DFT results

1. gaseous GaHF2, name: difluorohydridogallium: PBE0-D3(BJ)//ωB97X-D3(BJ) (remark: not checked against measurements) adiabatic IP (cation undergoes rearrangement) 10.01 eV, EA (adiabatic) 1.02 eV, vertical detachment energy of the anion 2.18 eV
2. otherwise H-covered 4H-SiC(0001) with bilayer steps, reaction CH3* → CH2* + H* (decomposition of an adsorbed fragment; the group's H moves to a surface C atom that is two bonds from its site) at two neighbouring atoms of a step's edge (C-CH3 and bare C), 2.62 nm² cell: ωB97M-V//r2SCAN+rVV10 with a CCSD(T) cluster correction (remark: r2SCAN+rVV10 missed its lab check on barriers) forward reaction barrier, E_a,fwd 1.47 eV, reverse activation barrier E_a(rev) 1.76 eV
3. Si(OH)₃–OSi(OH)₃ + H₃O⁺(aq) (Si–O acid hydrolysis, SiO₂ cluster model), microsolvated by 2 extra waters, 1 mol/L etchant, associative route: ωB97M-V/SMD//B3LYP-D4 (remark: this method missed its lab check; probably too high, as the hydronium must stay beside the bond) gas-phase electronic energy component of the Gibbs free energy of activation at 25 °C -62.4 kJ mol⁻¹, contribution of implicit solvation to the free energy of activation at 25 °C 84.4 kJ mol⁻¹, zero-point energy contribution to the Gibbs free energy of activation at 25 °C 8.2 kJ mol⁻¹, thermal enthalpy contribution to ΔG‡ at 25 °C -1.8 kJ mol⁻¹, −TΔS contribution to ΔG‡ at 25 °C 53.8 kJ mol⁻¹
4. amorphous In-Ga-Zn oxide (In:Ga:Zn = 2:3:1), O atom (neighbours Ga at 1.92 Å (which has 5 O), Ga at 1.94 Å (5 O), Zn at 2.03 Å (4 O), In at 2.43 Å (6 O)), defect-free, quenched sample 1: r²SCAN (remark: not checked against measurements; a learned potential made the glass) initial-state O 1s core-level shift (CLS) from the mean O binding energy in the defect-free film 0.09 eV
5. thermal ALD of Mo on Mo(110) from MoOCl3, then O2, then CH3OH, doses: 10 Pa for 2 s then 100 Pa for 10 s then 100 Pa for 10 s, with 5 s purges: a mean-field microkinetic model on RPBE//rev-vdW-DF2 (worse than guessing on published processes) (remark: this model missed its lab check; saturation is unsure, as dense layers rebuild the surface; no growth of Mo, with solid Mo4O11 favoured; that may be false, as this functional puts deposition too far uphill) net Mo GPC at 100 °C 0.00 atoms/nm², net Mo GPC at 200 °C 0.00 atoms/nm², net Mo GPC at 300 °C 0.00 atoms/nm², net Mo GPC at 400 °C 0.00 atoms/nm²
6. gas-phase ion-pair formation e⁻ + Ru(EtCp)(CO) → Ru(EtCp)⁻ + CO⁺ + e⁻: PBE0-D3(BJ)//ωB97X-D3(BJ) (remark: not checked against measurements; a ground state's spin is unsure) thermodynamic threshold energy at 0 K 16.02 eV
7. N-substituted o-Hf₀.₅Zr₀.₅O₂ (Pca2₁, polar) with N on 6.25% of anion sites and compensating vacancies on 3.12% of O sites, 0 GPa, Hf₁₆Zr₁₆O₅₈N₄ quasirandom supercell, single configuration, single domain, 1-axis on the long axis, 3-axis on the polarization vector as defined from cubic fluorite: r²SCAN (remark: not checked against measurements; functionals disagree widely) piezoelectric charge coefficient (d33) 0.4 pm/V, thin-film piezoelectric coefficient d33,f along c, substrate-clamped -0.63 pm/V
8. In-Ga-Zn oxide (amorphous, 4:1:1 metal atomic ratio), O atom (bonded to 2 In and 1 Ga at 1.84 to 2.07 Å), undefected host, quenched structure no. 2: LAK on r2SCAN geometries (remark: such values missed their lab check; a learned potential made the glass) ¹⁷O quadrupole coupling constant (C_Q) 5.01 MHz
9. otherwise bare Si(001)-(2×1) with one As atom immediately beneath the site, reaction Cl* + H* → HCl(g) (recombinative desorption) at the two atoms of one dimer (Si-Cl and Si-H), 2.36 nm² slab cell: RPBE//r2SCAN+rVV10 (remark: not checked against measurements) energy of reaction to the separated products 2.32 eV
10. La-doped wurtzite Al₀.₇₅Sc₀.₂₅N with La on 16.7% of cation sites, fully relaxed Al₂₈Sc₁₂La₈N₄₈ supercell, one special quasi-random structure: r²SCAN piezoelectrically stiffened longitudinal sound velocity along the c axis 7.61 km s⁻¹
11. Si₂Cl₆ adsorbed on the bare (0001) facet of Ru, undissociated, 0.99 molecules/nm²: r2SCAN+rVV10 (remark: at best metastable, as a reacted form is lower in r2SCAN+rVV10) shortest bond from adsorbate Cl to surface Ru 2.61 Å, largest Δd(Si-Si) on adsorption 0.044 Å, largest change in Si–Cl bond distance upon adsorption 0.037 Å
12. amorphous oxide of In and Ga in the atomic ratio 3:1, Ga atom (neighbours O at 1.81, 1.84, 1.85 and 1.92 Å; nearest metal In at 3.09 Å; 2.06 Å from the defect) at an O vacancy (charge +2; the missing O was bonded to 1 In and 2 Ga; nearest metals Ga at 2.1 Å, In at 2.3 Å, Ga at 2.8 Å, In at 3.4 Å and Ga at 3.4 Å): r²SCAN (remark: such values missed their lab check; a learned potential made the glass; includes a lasting rearrangement of the glass) ⁷¹Ga C_Q 19.0 MHz, η (EFG) 0.86
13. first transition state in the aqueous cleavage of the Si-Si bond of Si(GeH3)(SiH3)(OH)-SiH3 (a cluster model of SiGe) by HF2⁻, 3 further explicit waters, etchant at 1 mol/L, associative path; at this point: Si-F forms and 2 H transfers: ωB97M-V/SMD//B3LYP-D4 Wiberg bond order (WBO) of the silicon–silicon bond to the leaving group 0.94, IAO partial charge of the central Si 0.69 e, IAO-derived partial atomic charge on the Si being displaced 0.35 e, Wiberg index of the developing Si···F bond 0.19
14. magnesium–tantalum neutral-atom pair in isolation, head-on impact, CM-frame energies, lowest electronic state obtained: scalar-relativistic Hartree-Fock (remark: not checked against measurements; lacks spin-orbit coupling, which matters here) minimum interatomic separation R_min in a collision at 1 eV 2.319 Å, minimum interatomic separation R_min in a collision at 3 eV 2.037 Å, minimum interatomic separation R_min in a collision at 10 eV 1.662 Å, minimum interatomic separation R_min in a collision at 30 eV 1.332 Å, minimum interatomic separation R_min in a collision at 100 eV 1.025 Å
15. dissociative electron capture by Fe(NO) to form Fe + NO⁻ in the gas phase: ωB97M-V//ωB97X-D3(BJ) (remark: not checked against measurements; a ground state's spin is unsure; spin-contaminated) thermodynamic threshold energy at 0 K 0.69 eV
16. N replacing O, with added H, close to the interface of the a-SiO₂/a-InGaZnO₄ heterostructure, model no. 2, d_int = 1.5 Å (in a-InGaZnO₄, from interface #1): HSE06 (remark: one site in one model; the passivant doesn't stay bonded at the defect; a nearby site is lower; a lower state of another sort isn't counted; includes a wider rearrangement of the stack; an unsure charge correction; its depth differs with its charge; not checked against measurements) energy change on passivation, atoms exchanged with H₂ molecules, Fermi level at midgap of amorphous InGaZnO₄ (negative if exothermic) -2.34 eV
17. clean, 2×1-reconstructed (001) face of silicon, band of the Ge-H stretch of GeH bonded to three Si (one mode per cell) at the reacting site after the step GeH4(g) → GeH3* + H* (at neighbouring atoms of two dimers in one row (bare Ge and bare Ge)), lateral cell size 2.4 nm²: rev-vdW-DF2 (remark: the product may have lower forms) average bond length for the stretching mode 1.558 Å
18. H₃PO₄ attack on a B(OH)₂-NHSiH₃ cluster representing SiBN with B–N bond rupture in aqueous medium, microsolvated by 3 extra waters, 1 mol/L etchant, associative route: LC-ωPBE-D3(BJ)/SMD//B3LYP-D4 (remark: this method missed its lab check; the change with temperature is unreliable) log10 of the per-bond transition state theory rate in s⁻¹ at 80 °C in 1 M etchant 3.7, log10 of the per-bond transition state theory rate in s⁻¹ at 160 °C in 1 M etchant 3.6
19. bare Cu(111) surface, ordered monolayer of the thiol C11H25NS (R-SH → RS* + ½ H2, R = 11-aminoundecyl), 4.55 molecules per square nanometre, with 1 in the computational cell: BEEF-vdW on rev-vdW-DF2 geometries (remark: not checked against measurements; without the metal adatoms that real thiolates bind) reaction energy per molecule relative to the uncoated surface and gas-phase molecules (negative = favorable) -1.48 eV
20. hexagonal La2O3 (P-3m1), Sr on La's site, in its lowest form at each charge: DD-r2SCAN (remark: not checked against measurements) relaxation volume ΔV_rel of the -1 charge state, Fermi energy at the valence band edge 1.7 Å^3, defect relaxation volume in charge state -1 at E_F = E_CBM 1.2 Å^3, rate of change of the formation energy with equibiaxial tensile strain in (001), charge -1, Fermi level at the top of the valence band -48 meV/%, formation energy change per unit tensile strain under [100] uniaxial stress, q = -1, E_F at the valence band maximum -9 meV/%
21. wurtzite AlN alloyed with Ca and Ta at 16.7% and 8.33% of the cation sites, respectively, fully relaxed Al₃₆Ca₈Ta₄N₄₈ supercell, one special quasi-random structure: r²SCAN static dielectric constant in the c-plane, strain-clamped 9.44, clamped static relative permittivity along the c axis 11.14
22. Si2N2O (Cmc21), vacancy of O, net spin 1 μB at charge -1 and 0 μB at charge -2: r²SCAN generalised configuration coordinate offset ΔQ between the -1 and -2 charge states 2.54 amu^½ Å, largest single-atom relaxation between charge states -1 and -2 0.28 Å
23. In-Ga-Zn oxide (amorphous, 2:1:1 metal atomic ratio), O atom (bonded to 2 In and 2 Zn; 3.89 Å from the defect) at an O vacancy holding two H (charge +2; as one H on metal and a hydroxyl; the missing O was bonded to 4 In; nearest metals In at 2.0 Å, In at 2.3 Å, In at 2.4 Å, In at 2.7 Å and In at 3.6 Å): LAK on r2SCAN geometries (remark: such values missed their lab check; a learned potential made the glass) ¹⁷O quadrupole coupling constant (C_Q) 1.86 MHz
24. P-doped amorphous SiO2 (PSG) with eight Si atoms for every P atom (simulation cell Si₃₂P₄O₇₄), reaction P-O + HCl → P-Cl + H-O of one molecule with one P-O bond, attack on P in one PO4 unit, breaking a representative 1.56 Å bond to the O that bridges 1 P and 1 Si at 144°: transition-state theory on r2SCAN+rVV10 (remark: not checked against measurements; the glass is a bond-switching model; other bonds change too; the highest of 2 saddles; rough, as the saddle's unstable mode wasn't resolved; a higher saddle may lie on the way; no tunnelling or back reaction) log₁₀ A (pre-exponential factor A in s⁻¹, with zero-point correction, 25 °C) 10.5, lg k at 400 °C (rate constant k in s⁻¹, reactant molecule already beside the bond) -9.3, log10 of the reaction rate per bond in s⁻¹ at 400 °C, in equilibrium with the gas at 1 bar -13.1, log₁₀ A (pre-exponential factor A in s⁻¹, with zero-point correction, 400 °C) 11.1, lg k at 900 °C (rate constant k in s⁻¹, reactant molecule already beside the bond) -0.4, log10 of the reaction rate per bond in s⁻¹ at 900 °C, in equilibrium with the gas at 1 bar -5.5